First-principles data

BEEF-vdW on rev-vdW-DF2 geometries gives an ordered monolayer of the thiol C18H38S (R-SH → RS* + ½ H2, R = octadecyl) on adsorbate-free TiN(100) (4.48 molecules per nm², 2 per cell) (remark: not checked against measurements) a monolayer formation energy per molecule from the uncoated substrate and the vapor (negative values favorable) of -2.01 eV and a bare-surface work function Φ0 of 3.14 eV.
optB88-vdW on rev-vdW-DF2 geometries gives an ordered monolayer of the amine C4H11N (R-NH2 → RNH2*, R = butyl) on bare W(110) (4.04 molecules per nm², 2 per cell) (remark: not checked against measurements) a monolayer formation energy per molecule from the uncoated substrate and the vapor (negative values favorable) of -1.50 eV.
r²SCAN+rVV10 on rev-vdW-DF2 geometries predicts that an ordered monolayer of the alcohol C12H26O (R-OH → RO* + H*, R = dodecyl, H* on a surface anion) on α-Al₂O₃ (surface orientation (0001), no adsorbates) (3.41 molecules per nm², 2 per cell) (remark: not checked against measurements) has a monolayer formation energy per molecule from the uncoated substrate and the vapor (negative values favorable) of -2.72 eV.
rev-vdW-DF2 gives an ordered monolayer of the thiol C8H18S (R-SH → RS* + ½ H2, R = octyl) on bare Cu(111) (5.21 molecules per nm², 2 per cell) (remark: not checked against measurements; without the metal adatoms that real thiolates bind) a monolayer formation energy per molecule from the uncoated substrate and the vapor (negative values favorable) of -1.68 eV and a SAM formation energy per area vs the unfunctionalized surface and gas-phase precursor (favorable when negative) of -8.8 eV/nm².
optB88-vdW on rev-vdW-DF2 geometries gives an ordered monolayer of the phosphonic acid C12H24F3O3P (R-PO(OH)2 → RPO3H* + ½ H2, R = 12,12,12-trifluorododecyl) on Ru(0001) (clean surface) (3.17 molecules per nm², 1 per cell) (remark: not checked against measurements) a monolayer formation energy per molecule from the uncoated substrate and the vapor (negative values favorable) of -3.41 eV.
rev-vdW-DF2 predicts that an ordered monolayer of the silanetriol C11H24O3Si (O-H* + R-Si(OH)3 → O-Si(OH)2R* + H2O, R = undec-10-enyl) on α-cristobalite SiO2(101) with 4.9 single silanols per nm² (4.9 molecules per nm², 2 per cell) (remark: not checked against measurements; the silanes aren't cross-linked) has a monolayer formation energy per molecule from the uncoated substrate and the vapor (negative values favorable) of -1.46 eV and a SAM formation energy per area vs the unfunctionalized surface and gas-phase precursor (favorable when negative) of -7.2 eV/nm².
optB88-vdW on rev-vdW-DF2 geometries gives an ordered monolayer of the phosphonic acid C18H39O3P (R-PO(OH)2 → RPO3H* + H*, R = octadecyl, H* on a surface anion) on unmodified HfO₂(-111) in the monoclinic phase (4.58 molecules per nm², 2 per cell) (remark: not checked against measurements; a proton has passed between the heads, so the equation gives their average form) a monolayer formation energy per molecule from the uncoated substrate and the vapor (negative values favorable) of -4.78 eV.
r²SCAN+rVV10 on rev-vdW-DF2 geometries predicts that an ordered monolayer of the alkyne C14H26 (R-C≡CH → RCC* + ½ H2, R = dodecyl) on Mo(110) (clean surface) (3.58 molecules per nm², 1 per cell) (remark: not checked against measurements) has a monolayer formation energy per molecule from the uncoated substrate and the vapor (negative values favorable) of -4.65 eV and a bare-surface work function Φ0 of 4.76 eV.
rev-vdW-DF2 gives an ordered monolayer of the thiol C11H24S (R-SH → RS* + ½ H2, R = undecyl) on Co(0001) (clean surface) (5.44 molecules per nm², 2 per cell) (remark: not checked against measurements) a monolayer formation energy per molecule from the uncoated substrate and the vapor (negative values favorable) of -2.59 eV, a SAM formation energy per area vs the unfunctionalized surface and gas-phase precursor (favorable when negative) of -14.1 eV/nm² and a bare-surface work function Φ0 of 5.23 eV.
optB88-vdW on rev-vdW-DF2 geometries gives an ordered monolayer of the phosphonic acid C8H19O3P (R-PO(OH)2 → RPO3H* + H*, R = octyl, H* on a surface anion) on bare monoclinic WO3(001) (1.84 molecules per nm², 1 per cell) (remark: not checked against measurements; protons moved, so the layer isn't quite the equation's product) a monolayer formation energy per molecule from the uncoated substrate and the vapor (negative values favorable) of -2.91 eV.
BEEF-vdW on rev-vdW-DF2 geometries gives an ordered monolayer of the phosphonic acid C11H25O4P (R-PO(OH)2 → RPO3H* + H*, R = 11-hydroxyundecyl, H* on a surface anion) on clean (101) facet of anatase-phase TiO₂ (5.17 molecules per nm², 2 per cell) (remark: not checked against measurements; protons moved, so the layer isn't quite the equation's product) a monolayer formation energy per molecule from the uncoated substrate and the vapor (negative values favorable) of -2.02 eV.
BEEF-vdW on rev-vdW-DF2 geometries predicts that an ordered monolayer of the thiol C12H26S (R-SH → RS* + H*, R = dodecyl, H* on a surface anion) on adsorbate-free Cu₂O(111) (3.23 molecules per nm², 1 per cell) (remark: not checked against measurements; a non-stoichiometric surface may be more stable; includes a rearrangement of the surface) has a monolayer formation energy per molecule from the uncoated substrate and the vapor (negative values favorable) of -2.28 eV.
BEEF-vdW on rev-vdW-DF2 geometries predicts that an ordered monolayer of the phosphonic acid C8H19O3P (R-PO(OH)2 → RPO3H* + ½ H2, R = octyl) on Ag(111) (clean surface) (3.47 molecules per nm², 1 per cell) (remark: not checked against measurements) has a monolayer formation energy per molecule from the uncoated substrate and the vapor (negative values favorable) of -1.21 eV and a bare-surface work function Φ0 of 4.68 eV.
rev-vdW-DF2 gives an ordered monolayer of the carboxylic acid C19H38O2 (R-COOH → RCOO* + ½ H2, R = octadecyl) on bare Ta(110) (5.21 molecules per nm², 2 per cell) (remark: not checked against measurements; a carboxylate has bent over, and binds through its carbon too) a monolayer formation energy per molecule from the uncoated substrate and the vapor (negative values favorable) of -4.33 eV and a SAM formation energy per area vs the unfunctionalized surface and gas-phase precursor (favorable when negative) of -22.6 eV/nm².